Calculations on Gd3PSe3 in R3c with GGA-PBE yield a net magnetic moment μ of 1.00 μB per atom. Calculations on PdK2Br2Cl2 in Cmmm with r2SCAN+rVV10 yield a computed band gap of 1.36 eV.